Calculated properties

HSE06 run on (010)-oriented ordered In0.8Al0.2P0.4Sb0.6 surface in Imm2, t_film = 4.4 Å finished: computed band gap = 1.02 eV
LDA run on (11-20)-oriented ordered YTe0.5S0.5 surface in P63/mmc, t_film = 10.0 Å finished: computed band gap = 0.00 eV
HSE06 run on (10-10)-oriented PdF3 surface in P321, t_film = 6.3 Å finished: computed band gap = 0.72 eV
HISS run on ZnSe in Fm-3m finished: computed band gap = 0.00 eV [experimental value: ZnSe (zincblende, F-43m): band gap 2.7 eV (298 K)]
HSE06 run on TaTiMoPt in I4/mmm finished: computed band gap = 0.00 eV
LDA run on (100)-oriented CdZn2SeTe2 surface in I-4m2, t_film = 10.7 Å finished: computed band gap = 1.08 eV
r2SCAN+rVV10 run on Sn2Te3 in R-3m, 2D form, 2-layer slab finished: computed band gap = 0.00 eV
r2SCAN run on MnCo2Pd3Ni9 in Cm finished: computed band gap = 0.00 eV
HSE06 run on Ni2Br3Cl in P1 finished: computed band gap = 2.12 eV
WC run on Hf3Mn2Ag in P4/mmm finished: computed band gap = 0.00 eV
optB88-vdW run on (100)-oriented Ir2Pt surface in I4/mmm, t_film = 5.5 Å finished: computed band gap = 0.00 eV
PBEsol run on (100)-oriented Cs2TiBr5I surface in I4mm, t_film = 3.8 Å finished: computed band gap = 1.49 eV